compound, system, theory, remark, result
elementary step SiH₂Cl₂* → SiH₂Cl* + Cl* on the Cp-precovered (4.0 per nm²) Si-terminated CoSi₂(111) surface, in-plane cell area 1.49 nm², harmonic transition-state theory on rev-vdW-DF2, "this method missed its lab check on clean surfaces' barriers; the layer has a lower arrangement that the search missed; the barrier may be too low, as DFT didn't follow the whole path", "log₁₀ of the forward rate constant kf (s⁻¹) at 200 °C -5.1; log₁₀ of the forward rate constant kf (s⁻¹) at 300 °C -1.9; log₁₀ of the forward rate constant kf (s⁻¹) at 400 °C 0.3; log10 of the reactive uptake coefficient at 300 °C, excluding site blocking by the layer -14.2"
scission of surface-bound CH₃C into surface-bound CH₃ and a carbon adatom on Rh(100), -, harmonic transition-state theory on r2SCAN+rVV10//rev-vdW-DF2, the same calculation in rev-vdW-DF2 missed its lab check on barriers, "log₁₀ of the forward rate constant kf (s⁻¹) at 200 °C 1.2; log₁₀ of the forward rate constant kf (s⁻¹) at 300 °C 3.3; log₁₀ of the forward rate constant kf (s⁻¹) at 400 °C 4.8; log10 of the reverse rate constant in s⁻¹ at 300 °C, per site at unit coverages 2.8"
the reaction SiCH3* → CH3* + Si* on Al/Cu-terminated η2-CuAl(001) (axes b < c < a), -, harmonic transition-state theory on r2SCAN+rVV10//rev-vdW-DF2, the same calculation in rev-vdW-DF2 missed its lab check on barriers, "log₁₀ of the forward rate constant kf (s⁻¹) at 200 °C 3.9; log₁₀ of the forward rate constant kf (s⁻¹) at 300 °C 5.4; log₁₀ of the forward rate constant kf (s⁻¹) at 400 °C 6.4; log10 of the reverse rate constant in s⁻¹ at 300 °C, per site at unit coverages 4.1"
reaction Ru(acac)2(CO)2* → Ru(acac)2(CO)* + CO* on Ru(0001) precovered with 5.7 CO per nm², "1.59 nm² cell, acac: acetylacetonate", harmonic transition-state theory on r2SCAN+rVV10//rev-vdW-DF2, "the same calculation in rev-vdW-DF2 missed its lab check on clean surfaces' barriers; may be too fast, as any rise to the separated fragments isn't counted", log₁₀ of the forward rate constant kf (s⁻¹) at 200 °C 10.4; log₁₀ of the forward rate constant kf (s⁻¹) at 300 °C 11.0; log₁₀ of the forward rate constant kf (s⁻¹) at 400 °C 11.3